DFT results

[r²SCAN+rVV10] methylated a-SiO2 representing SiOCH, with surface densities of 2.8 nm⁻² for Si-CH3 and 1.4 nm⁻² for OH, reaction Ru(tmm)(CO)3 → Ru(tmm)(CO)2* + CO (Ru(tmm)(CO)3 = tricarbonyl(trimethylenemethane)ruthenium) at a full inhibitor layer of pivalic acid (bound by tBuCOOH + OH* → C5H9O2* + H2O; 0.7 per nm²), 1.45 nm² supercell (remark: not checked against measurements; a spectator ligand has slipped on or left its metal; from a constrained structure, not a true saddle; one patch of a glass that a learned potential made; the constraint may raise the top; the slab may have a lower form; the true top may be higher): ΔE_TS (vs. separated reactants) = 1.81 eV, reaction barrier from the adsorbed state = 2.36 eV, transition-state energy difference between the inhibited and uninhibited surfaces (inhibited − uninhibited, each at its best site) = 0.61 eV